formula & system & method & remark & result \\
\hline
Si adatom on Pd(111) & 1.7 silicon atoms per square nanometre, energetically most favourable site & rev-vdW-DF2 & this method missed its lab check on pure metals & binding energy of Si relative to bulk Si, negative if exothermic -1.33 eV \\
atomic C on the N-terminated ε-TaN(10-11) surface & 1.2 carbon atoms per square nanometre, energetically most favourable site & rev-vdW-DF2 & this method missed its lab check on pure metals & E$_{ads}$ = E(slab + C) − E(slab) − [E(CH$_4$, gas) − 2 E(H$_2$, gas)] 1.78 eV \\
N adatom on the stepped Rh(211) surface & 1.4 nitrogen atoms per square nanometre, energetically most favourable site & BEEF-vdW on rescaled rev-vdW-DF2 geometries & the same calculation in rev-vdW-DF2 missed its lab check on pure metals & E$_{ads}$(N) vs. NH$_3$(g) − 3/2 H$_2$(g) (exothermic if < 0) 0.31 eV \\
N* on Si/Ti-terminated TiSi(210) & axes b < c < a, 1.0 N atoms/nm², most stable site & BEEF-vdW on rescaled rev-vdW-DF2 geometries & the same calculation in rev-vdW-DF2 missed its lab check on pure metals & E$_{ads}$(N) vs. NH$_3$(g) − 3/2 H$_2$(g) (exothermic if < 0) -0.23 eV \\
O adatom on Ti(0001) & 1.9 oxygen atoms per square nanometre, energetically most favourable site & rev-vdW-DF2 & this method missed its lab check on pure metals; magnetic, but relaxed without spin & formation energy of adsorbed O from H$_2$O(g) with H$_2$(g) as by-product (negative means exothermic) -3.67 eV \\
one O$_2$ molecule on suspended monolayer h-BN containing a four-atom pore of one N and its three neighbours, edged by 6 atoms each terminated with one H & - & HSE06-D3(BJ) on r2SCAN+rVV10 geometries & r2SCAN+rVV10 missed its lab check on the few such cases measured & physical adsorption energy (negative = energetically favorable) -0.111 eV \\
clean (11-20) face of InN & reaction InCH3(g) → InCH3* (adsorption of a growth species), in-plane supercell area 1.40 nm² & r2SCAN+rVV10 & not checked against measurements & ΔE$_{ads}$ (negative when energetically favorable) -2.50 eV \\
C adatom on W(100) & 1.2 carbon atoms per square nanometre, energetically most favourable site & RPBE on rescaled rev-vdW-DF2 geometries & the same calculation in rev-vdW-DF2 missed its lab check on pure metals & E$_{ads}$ = E(slab + C) − E(slab) − [E(CH$_4$, gas) − 2 E(H$_2$, gas)] 0.08 eV \\
Si adatom on Cu(110) & 1.8 silicon atoms per square nanometre, energetically most favourable site & rev-vdW-DF2 & this method missed its lab check on pure metals & binding energy of Si relative to bulk Si, negative if exothermic -0.27 eV \\
adsorbed C atom on Al$_3$Ta(110) with Al termination & 1.4 carbon atoms per square nanometre, energetically most favourable site & r2SCAN+rVV10 on rescaled rev-vdW-DF2 geometries & the same calculation in rev-vdW-DF2 missed its lab check on pure metals & E$_{ads}$ = E(slab + C) − E(slab) − [E(CH$_4$, gas) − 2 E(H$_2$, gas)] 2.94 eV \\
atomic B on the stepped Ru(10-15) surface & 1.0 B atoms/nm², most stable site & BEEF-vdW on rescaled rev-vdW-DF2 geometries & the same calculation in rev-vdW-DF2 missed its lab check on pure metals & E$_{ads}$(B) vs. BH$_3$(g) − 3/2 H$_2$(g) (exothermic if < 0) -1.59 eV \\
atomic B on the Nb(110) surface & 1.6 B atoms/nm², most stable site & BEEF-vdW on rescaled rev-vdW-DF2 geometries & the same calculation in rev-vdW-DF2 missed its lab check on pure metals & E$_{ads}$(B) vs. BH$_3$(g) − 3/2 H$_2$(g) (exothermic if < 0) -0.69 eV \\